| Compound | Symmetry | Case | Functional | Remark | Result | lab value |
|---|---|---|---|---|---|---|
| ordered As<sub>2</sub>Se<sub>1.5</sub>S<sub>1.5</sub> | - | nanosheet | PBEsol | doubtful: it includes the strain energy of another functional's geometry | mixing energy relative to isostructural As<sub>2</sub>Se<sub>3</sub> and As<sub>2</sub>S<sub>3</sub> sheets 2.262 meV/atom | - |
| Ru6Ga5Al | Pmmm | neutral Al-on-Ga antisite (site 1 of 3), 24-atom cell, from the pure elements | PET-OMAD-S (machine-learned potential) | - | defect formation enthalpy ΔH<sub>f</sub> -0.66 eV | - |
| As1 B1 | - | neutral arsenic vacancy in a sheet, periodic cell with 32 atoms | RPBE+D3 | - | electron affinity 4.53 eV | - |
| Cs4 F12 Pb1 Sn3 | Im-3m | - | SevenNet-0 (machine-learned potential) | - | isotropic shear modulus μ (Hill approximation) 16.02 GPa; VRH-averaged elastic modulus E 42.70 GPa; largest normal-mode wavenumber at the simulation cell's Brillouin-zone center 370.6 cm^-1; ν (Hill average) 0.333; longitudinal wave speed c<sub>L</sub> in a polycrystal 3.619 km s⁻¹; v<sub>t</sub> (polycrystal) 1.812 km s⁻¹ | - |
| Fe1 Ni6 | C2/m | (100) surface plane, 8.2 Å slab | PBE | - | mean nearest-neighbor separation 2.438 Å; height difference between the highest and lowest nuclei in the film 7.457 Å; smallest interatomic separation 2.391 Å | - |
| C1 Nb2 S2 | - | nanosheet | PBE | - | work function Φ 5.51 eV | - |
| wurtzite CdS | P63mc | (11-20) surface, 8.4 Å film | PBE0@PBE | - | calculated band gap 3.42 eV | bulk CdS (P63mc): band gap = 2.4 eV (295 K) |
| Bi2 Sb2 Se1 Te5 | Cm | (010) surface plane, 4.3 Å slab | PBEsol | - | electron affinity 3.68 eV | - |
| ordered GeTe<sub>0.25</sub>Se<sub>0.75</sub> | R3m | substitutional bismuth impurity at the tellurium site, sublattice concentration 1/4 | PET-OMat-S (machine-learned potential) | - | energy of substitution 0.96 eV | - |
| PtNiAl2 | Pmn21 | - | PBE | - | D(E) averaged from about 0.2 eV below to about 0.2 eV above E<sub>F</sub> 0.354 states/eV per atom | - |
| BPC2 | P2221 | (110) surface, 11.4 Å film | vdW-DF-cx | doubtful: it includes the strain energy of another functional's geometry | surface formation energy 2.50 J/m² | - |
| ordered Ga<sub>0.5</sub>Al<sub>0.5</sub>N | P3m1 | substitutional silicon impurity at the aluminum site (site 3 of 3), 16.7% Si doping | PBEsol | doubtful | net spin magnetization integrated over the cell 0.152 μ_B; largest local spin magnetic moment μ<sub>spin</sub> 0.032 μ_B | - |
| Al1 Hf1 | P4/mmm | substitutional niobium impurity at the hafnium site, 12.5% Nb doping | LAK | - | D(E) averaged from about 0.4 eV below to about 0.4 eV above E<sub>F</sub> 0.571 states/eV per atom | - |
| Bi1 Na1 O6 Ti1 Zr1 | Cm | - | PBE0 | - | calculated band gap 5.11 eV | - |
| 2H-TaS2 | P63/mmc | sheet, 2 layers | vdW-DF-C09 | - | D(E) averaged from about 0.2 eV below to about 0.2 eV above E<sub>F</sub> 0.746 states/eV per atom | - |
| Br1 Cr1 S1 | - | nanosheet | PBE | - | largest local spin magnetic moment μ<sub>spin</sub> 2.728 μ_B | - |
| Al1 N1 | - | (110)-oriented slab, ~9 Å thick | PBEsol | - | lattice constant a 2.859 Å; b 4.044 Å; mean nearest-neighbor separation 1.943 Å; thickness excluding van der Waals radii 7.075 Å | - |
| Mg3STe2 | P3m1 | (11-20) surface, 4.4 Å film | HSE06@PBE | - | calculated band gap 3.44 eV | - |
| Au1 Bi1 Co1 In1 | Pmn2<sub>1</sub> | - | PBEsol | - | calculated band gap 0.00 eV | - |
| ordered Ba<sub>0.25</sub>Sr<sub>0.75</sub>F<sub>2</sub> | Pm-3m | neutral fluorine vacancy, periodic cell with 24 atoms | r²SCAN | - | average outward displacement of the defect's nearest neighbors 0.007 Å; maximum host-atom displacement 0.034 Å | - |
| As1 Ga3 P2 | P3m1 | - | PBEsol | - | ΔE<sub>f</sub> -0.37 eV atom⁻¹ | - |
| Ge1 N4 Si2 | P2<sub>1</sub>/m | (010) surface plane, 5.9 Å slab | HSE06@PBE | - | electron affinity 4.01 eV | - |
| lithium niobate-type TiFeO<sub>3</sub> | - | neutral iron vacancy, periodic cell with 40 atoms | PBE | - | net spin magnetization integrated over the cell 3.948 μ_B; largest local spin magnetic moment μ<sub>spin</sub> 3.636 μ_B | - |
| InGaAlP3 | P3m1 | Si substituting for Ga, 1 in 4 | PBE | - | lattice constant a 4.006 Å; c-axis lattice parameter 9.715 Å; average bond length at the dopant site (4 nearest neighbors) 2.327 Å; relative change in volume per atom -0.590 % | - |
| S1 Se1 W1 | P-3m1 | nanosheet, 1L | r²SCAN | doubtful | electron affinity 4.00 eV | - |
| Al2 As5 Ga1 In2 | R3m | (11-20) surface plane, 8.3 Å slab | PBE+D3(BJ) | - | ionization potential (IP) 5.06 eV | - |
| Ga4TeSe2S | P3m1 | neutral S interstitial, 32-atom cell | r²SCAN+D3(BJ) | - | maximum host-atom displacement 1.349 Å | - |
| Mo1 N2 Zr1 | P-6m2 | (11-20) surface plane, 6.0 Å slab | PBE | doubtful: it includes the strain energy of another functional's geometry | surface formation energy 1.62 J/m² | - |
| NbMo3S7Se | P3m1 | neutral S-on-Mo antisite (site 1 of 3), 36-atom cell, from the pure elements | MACE-MPA-0 (machine-learned potential) | doubtful: it includes the strain energy of another functional's geometry | defect formation enthalpy ΔH<sub>f</sub> 6.02 eV | - |
| In4PN3 | P-43m | - | PET-OMAD-S (machine-learned potential) | - | average volume per atom 17.7 Å³/atom | - |
| Bi1 P2 Sn1 Sr2 | P4mm | (110) surface plane, 6.3 Å slab | PBE | - | mean nearest-neighbor separation 2.693 Å; height difference between the highest and lowest nuclei in the film 3.764 Å; smallest interatomic separation 2.500 Å | - |
| Au1 I1 Te2 | Pmma | - | PBE | - | ΔE<sub>f</sub> -0.15 eV atom⁻¹ | - |